| Crystal | Space group | System | Method | Result |
|---|---|---|---|---|
| ScAl | #221 | vacancy-mediated migration of K, on Sc's site, paired with a vacancy of Sc | r2SCAN | Bader charge on K at the saddle point 0.53 e; transition-state potassium magnetic moment 0 μ_B; relaxation volume at the saddle point 14.5 Å^3; d_min(K-Al) at the TS 3.00 Å; d_min(K-Sc) at the TS 3.13 Å |
| zirconium disilicide | #63 | substitutional K impurity at the Si site, the lowest of the inequivalent sites | r2SCAN | q_Bader(K) 0.54 e; magnetic moment on the K atom 0 μ_B; Ω_rel 17.2 Å^3; minimum K-Si distance 2.83 Å; minimum K-Zr distance 2.97 Å |